First-principles data

- first transition state in the aqueous cleavage of the B-O bond of BF2-OSi(OH)3 (a cluster model of borosilicate glass) by H3PO4 with H3O⁺, 3 further explicit waters, etchant at 1 mol/L, its parts already together, associative path; at this point: B-O forms and H transfer: ωB97M-V/SMD//B3LYP-D4 Wiberg bond index (WBI) for the B-O bond to the departing group 0.93, intrinsic atomic orbital (IAO) charge on the B center 1.08 e, IAO atomic charge on the departing O atom -0.88 e, WBI(B–O, forming) 0.28
- non-crystalline In-Ga oxide of metal composition In:Ga = 1:1, O atom (bonded to 1 In and 2 Ga; 2.60 Å from the defect) at an O vacancy with one H 2.1 Å away (charge -1; as H on metal; the missing O was bonded to 2 In and 1 Ga; the metals nearest to the vacant site are Ga at 1.6 Å, In at 2.0 Å, In at 2.2 Å, In at 3.7 Å and Ga at 3.7 Å): LAK on r²SCAN geometries (remark: such values missed their lab check; a learned potential made the glass; it may ionize in a larger cell; metals trap two of the electrons, and in HSE06 such forms are almost never as stable as charge +1) C_Q(¹⁷O) 5.39 MHz